Calculated properties

| compound | symmetry | case | functional | result |
|---|---|---|---|---|
| GdGaCl | #164 | - | r2SCAN+rVV10 | largest atomic moment 7.06 μB; magnetisation 0.00 T; lead of parallel spins over the best other order -16 meV per magnetic atom |
| Ta8Ir | #139 | - | r2SCAN+rVV10 | volume 17.3 Å³/atom |
| Mg2HgTe3 | #9 | temperature: 300, mass of: Hg, mass: 24.3 | Boltzmann equation in r2SCAN+rVV10, with Hg's mass set to 24.3 | share of the heat-carrying phonons' scattering that is by four-phonon collisions at 300 K by the Boltzmann equation in r2SCAN, with one element's mass changed 29.4 %; free path beyond which half of the heat is carried at 300 K by the Boltzmann equation in r2SCAN, with one element's mass changed 116.3 nm; lattice thermal conductivity along a at 300 K by the Boltzmann equation in r2SCAN, with one element's mass changed 3.51 W/(m K); lattice thermal conductivity along b at 300 K by the Boltzmann equation in r2SCAN, with one element's mass changed 3.35 W/(m K); lattice thermal conductivity along c at 300 K by the Boltzmann equation in r2SCAN, with one element's mass changed 3.60 W/(m K) |
| HoTiTaO6 | #14 | - | r2SCANh, of the electrons alone, at long wavelengths | birefringence 0.089; refractive index 2.133 |
| BeInAlTe4 | #82 | - | r2SCAN | lattice thermal conductivity along a at 300 K by the Boltzmann equation in r2SCAN 5.59 W/(m K); lattice thermal conductivity along b at 300 K by the Boltzmann equation in r2SCAN 5.59 W/(m K); lattice thermal conductivity along c at 300 K by the Boltzmann equation in r2SCAN 5.55 W/(m K); free path beyond which half of the heat is carried at 300 K by the Boltzmann equation in r2SCAN 100.2 nm; mean lattice thermal conductivity with one isotope of each element at 300 K by the Boltzmann equation in r2SCAN 5.70 W/(m K); share of the heat-carrying phonons' scattering that is by four-phonon collisions at 300 K by the Boltzmann equation in r2SCAN 6.1 % |
| SnGe4Te4Se | R3m | - | Boltzmann equation in r2SCAN+rVV10 | share of the lattice thermal conductivity that is tunnelling between modes at 300 K by the Boltzmann equation in r2SCAN 10.55 %; ratio of the best direction's lattice thermal conductivity to the worst's at 300 K by the Boltzmann equation in r2SCAN 1.94; lattice thermal conductivity in its worst direction at 300 K by the Boltzmann equation in r2SCAN 1.51 W/(m K); mean width of the phonons, as a share of their frequency, at 300 K by the Boltzmann equation in r2SCAN 1.82 %; mean lattice thermal conductivity at 300 K by the Boltzmann equation in r2SCAN 2.46 W/(m K) |
| Zn3BeS4 | #121 | - | B3LYP | formation energy -1.07 eV/atom |
| Gd3YO6 | #206 | - | r2SCAN | volume 15.5 Å³/atom |